Simulation summary

antiferrodistortive SrTiO3, Mn-for-Ti substitution (Mn_Ti), total magnetic moment 4 μB for q = -1 and 5 μB for q = -2 by HISS + one-dimensional multiphonon theory with HSE06 coupling (remark: the carrier changes its orbital on the way; depends on the cell's size; may include a distortion of the host itself; from an extrapolated curve; other routes probably dominate; such values missed their lab check badly, and real capture can be far faster) -> hole capture cross section by direct multiphonon emission at 300 K for the defect in charge state -2 2.7e-20 cm²
reaction Ru(chd)(CO)3* → Ru(chd)(CO)2* + CO* on Ru(10-15) precovered with 5.9 NH per nm², 1.69 nm² cell, chd: 1,3-cyclohexadiene by rev-vdW-DF2 (remark: this method missed its lab check on clean surfaces' barriers; the layer rearranges into a higher form than its reference, and a lower one may exist; the search may have missed a lower arrangement of the layer; the clean surface was searched harder than the layer; it binds differently on the clean surface) -> difference in gas-referenced transition-state energy between the covered and clean surfaces (covered − clean) 1.47 eV
diamond-cubic Ge (space group No. 227), Ga–Bi complex (Ga_Ge–Bi_Ge), lowest-energy structure taken separately for each charge by r2SCAN -> one third of the trace of the isotropic elastic dipole tensor, Tr(P)/3, in the 0 charge state (positive if the defect expands the lattice) 7.4 eV
the aqueous cleavage of the Sc-N bond of ScCl2(H2O)-NHSc(OH)2(H2O) (a cluster model of ScN) by OH⁻, 3 further explicit waters, etchant at 1 mol/L, hydrolysis by r2SCAN-D4/SMD//B3LYP-D4 (remark: this method missed its lab check; the change with temperature is unreliable; the metal has fewer neighbors than in many solids, so may react far more easily than its film; the metal may hold too few waters; ωB97M-V's barriers on metals are below measured ones; forms with a further bridge, which can be much lower, were left out) -> common logarithm of the transition-state theory (TST) rate per bond per second in 1 molar etchant at 80 °C 6.3
alpha-quartz SiO2 (space group No. 154), Li–Al complex (Li_i–Al_Si), charge 0, atom: Li with 4 O at 1.91 to 2.00 Å, 1 Al at 2.60 Å and 1 Si at 2.61 Å, part of the defect by r2SCAN -> Li Bader charge q (ground state) 0.86 e
monoclinic HfO2 (space group No. 14), Nb–In complex (Nb_Hf–In_Hf), charge -1, spin 1/2, about C1 symmetry, nucleus: O with 3 Hf at 2.15 to 2.26 Å and 1 Nb at 2.16 Å, 2.16 Å from the atom with the most spin by HSE06 -> principal component of A(¹⁷O) with the smallest absolute value 5.06 MHz, intermediate-magnitude principal value of the ¹⁷O hyperfine tensor 5.90 MHz, largest-magnitude principal value of the ¹⁷O hyperfine tensor -6.65 MHz, core-polarization contribution to the ¹⁷O isotropic hyperfine coupling constant 1.83 MHz
beta-Ga2O3 (space group C2/m), Re on Ga's site, charge +3, spin 1/2, on the Ga site with 6 O at a mean 2.00 Å, about Cs symmetry, nucleus: Ga with 6 O at 1.89 to 2.16 Å, 3.17 Å from the atom with the most spin, mean of 2 alike by HSE06 -> nuclear quadrupole coupling constant (NQCC) of gallium-69 18.5 MHz, asymmetry of the EFG tensor 0.78, N↑ − N↓ in the atom's Voronoi cell 0.012 electrons, atomic s spin population ρ_s (PAW sphere) 0.006 electrons, p-projected spin magnetization within the atom's PAW sphere 0.006 electrons, d-projected spin magnetization within the atom's PAW sphere 0.002 electrons
gas-phase ligand exchange TiCpCl3 + AlCl3 → TiCl4 + AlCpCl2 by CCSD(T)//ωB97X-D3(BJ) (remark: not checked against measurements) -> 298 K reaction enthalpy 102.7 kJ/mol
reaction of H3PO4 with SiF3–OSiH3 (model compound for SiO2) that cleaves the Si–O linkage in aqueous solution, associative path, 1 extra explicit water, 1 M etchant by r2SCAN-D4/SMD//B3LYP-D4 (remark: this method missed its lab check; in ωB97M-V/SMD it lies below a neighboring minimum, so is no barrier from that side) -> free energy of the Si–O bond-forming transition state TS1 relative to the isolated reactants at 25 °C 21.7 kJ/mol, free energy of the H-transfer transition state TS3 relative to the isolated reactants at 25 °C 25.7 kJ/mol
reaction Si2H6* → SiH3SiH2* + H* on Ni-terminated δ-Ni2Si(100) (axes b < a < c) precovered with 2.9 CH2CHCH2 per nm², A = 1.05 nm² by harmonic transition-state theory on rev-vdW-DF2 (remark: this method missed its lab check on clean surfaces' barriers; the layer rearranges into a higher form than its reference, and a lower one may exist; an adsorbate has partly split) -> base-10 logarithm of the per-site reverse rate constant in s⁻¹ at 300 °C and unit coverages 10.6
gas-phase protolysis TaH3Cp2 + N2H4 → TaH2(NH2NH)Cp2 + H2 by ωB97X-D3(BJ) -> reaction entropy change ΔS at 298 K and a pressure of 1 bar -40.2 J/(mol K), ΣZPE(products) − ΣZPE(reactants) -17.3 kJ/mol
3C-SiC (space group F-43m), Au on Si's site, 3C polytype, charge -2, spin 1/2, about Cs symmetry by HSE06 -> combined contribution of all gold atoms to the net spin magnetisation 0.24 electrons, combined contribution of all carbon atoms to the net spin magnetisation 0.67 electrons, combined contribution of all silicon atoms to the net spin magnetisation 0.09 electrons
sphalerite (ZnS), Pd-for-Zn substitution (Pd_Zn) by r2SCAN with HSE06 band edges -> highest stable charge state 1 e, lower end of the stable charge-state range -2 e
hexagonal BN, vacancy–C complex (V_B–C_B), at the measured lattice, charge -1, Cs symmetry, atom: the defect's C, with 3 N as neighbours by r2SCAN -> ω_E (stiffest axis, all other atoms clamped) 1329 1/cm, Einstein wavenumber along the intermediate principal axis (all other atoms fixed) 1042 1/cm, single-atom vibrational frequency in the softest direction with all other atoms frozen 682 1/cm
HfO2/SiO2/Si(110), Hf atom (bonded to 5 O at 1.97 to 2.22 Å; 2.3 Å from the defect's centre; 1.4 Å into the amorphous HfO2 from the SiO2/HfO2 interface nearest the channel's upper face) at an O vacancy (charge 0; 0.6 Å into the amorphous SiO2 from the SiO2/HfO2 interface nearest the channel's upper face) in a stack by PBEsol ΔSCF on HSE06 geometries (remark: atoms' shifts narrowly missed their lab check; one small model of the interface; a final state kept from drawing electrons into an empty level; the frozen core made Hf's shifts 21% too large in test molecules) -> Hf 4f core-level shift with respect to the mean binding energy in the interior of a-HfO2 without the defect 0.01 eV, Hf 4f ΔBE (initial-state part, ref. mean BE inside a-HfO2 without the defect) 0.21 eV, final-state shift ΔE_FS(Hf 4f) vs. the mean line inside a-HfO2 without the defect -0.20 eV
bare wurtzite ZnO(10-10), ordered monolayer of the phosphonic acid C11H25O4P (R-PO(OH)2 → RPO3H* + H*, R = 11-hydroxyundecyl, H* on a surface anion), 3.98 molecules per nm², 2 per cell by rev-vdW-DF2 (remark: this kind of calculation missed its lab check; such tilts were far too large; a proton has passed between the heads, so the equation gives their average form) -> average tail tilt angle from the surface normal 43.5 °